IrPtCo2Ni4Si8 (Cm) / rSCAN (remark: doubtful: it includes the strain energy of another functional's geometry) / formation energy referenced to the Pm phases of IrCoNi2Si4 and PtCoNi2Si4 -0.306 meV per atom